TiSi2 in Fddd, vacancy-mediated Co diffusion, on Ti's site, paired with a vacancy of Ti, axes a < b < c / DFT-r2SCAN (remark: a structure wasn't relaxed in its final electronic state) / net Bader charge of the Co atom in the transition state: -0.24 e / transition-state cobalt magnetic moment: 0.0 Bohr magnetons / relaxation volume at the saddle point: -2.1 Å^3 / shortest Co–Si separation in the transition-state geometry: 2.42 Å / shortest Co–Ti separation in the transition-state geometry: 3.11 Å
freestanding (100)-oriented film of rocksalt ZnO (Fm-3m, 12 cation layers thick), bare / r2SCAN+rVV10 (remark: not checked against measurements; the k-mesh can miss a band edge) / electron affinity measured from the bulk EC to the mean of the two surface vacuum levels: 3.75 eV
cubic Laves phase YRh2, r2SCAN structure / PBEsol + Boltzmann transport with a constant mean free path (remark: the same calculation in r2SCAN missed its lab check) / normal Hall coefficient at 295 K (low field, negative for n-type conduction): 2.63 ×10⁻¹⁰ m³/C
InGaZnO4 (amorphous), Zn atom (bonded to 4 O at 1.92 to 2.03 Å), defect-free, quenched sample 5 / r2SCAN with semicore states (remark: such values missed their lab check; a learned potential made the glass) / zinc-67 quadrupolar coupling C_Q: 14.2 MHz